Within r2SCAN+rVV10, a substrate-free ultrathin HfO$_{2}$ film (polar orthorhombic Pmn21 parent phase, (011) orientation, 5 cation layers) (indexed on a 3.4 × 5.1 × 3.8 Å cell, 1×2 cell, with 1 × (O²⁻ added on the positive face and O²⁻ taken off on the negative face) per 87 Å² cell) (remark: not checked against measurements; it may have no barrier to the lower form; only metastable) is found to have a mean cation Bader charge in cation layer 1 (counted from the polarization's positive face) of 2.64 e, a mean cation Bader charge in cation layer 2 (counted from the polarization's positive face) of 2.65 e, a mean cation Bader charge in cation layer 3 (counted from the polarization's positive face) of 2.66 e, a mean cation Bader charge in cation layer 4 (counted from the polarization's positive face) of 2.66 e and a mean cation Bader charge in cation layer 5 (counted from the polarization's positive face) of 2.63 e.

Within r²SCAN, an O atom (bonded to 2 In and 1 Ga; 3.77 Å from the defect) (the higher in coupling of 2 such) at interstitial H (charge +1; as a hydroxyl; nearest metals Ga at 2.3 Å, In at 2.7 Å, In at 2.8 Å, Ga at 2.8 Å and In at 3.0 Å) in amorphous InGaZnO4 (remark: such values missed their lab check; a learned potential made the glass) is found to have a quadrupole coupling C_Q of ¹⁷O of 5.85 MHz and a field-gradient asymmetry η of 0.73.

Within r²SCAN, the Ru_Al–F_Al pair (with F off-center) in Al in Fm$\bar{3}$m, #225 (108-site supercell) (remark: not checked against measurements; may include binding to the vacancy beside F; may not be converged with the k-mesh; only an order of magnitude, with no vibrational entropy) is found to have a log10 of the equilibrium pairing constant (the pairs' concentration over the product of the lone atoms', all per host atom, in dilute solution at 100 °C) of 2.5 and a log10 of the equilibrium pairing constant (the pairs' concentration over the product of the lone atoms', all per host atom, in dilute solution at 400 °C) of 1.7.

Within ωB97M-V//ωB97X-D3(BJ), gaseous RuMe2 (name: dimethylruthenium) is found to have a ground-state spin multiplicity of 3.